(001) TiO<sub>2</sub>/SiO<sub>2</sub> SL (anatase), 3 and 1 cation planes in turn, stress-free, space group C2, the ideal anatase cell's axes a ≤ b, single domain at 0 K and fixed strain
functional: r2SCAN+rVV10 with PBEsol's Born charges and ε∞
remark: this method missed its lab check
mean out-of-plane relative permittivity over a field sweep of ±1 MV cm⁻¹: 14.5
P(1 MV/cm) − P(0) normal to the layers: 1.20 μC cm⁻²
stored energy density at an out-of-plane field of 1 MV/cm: 0.60 J/cm³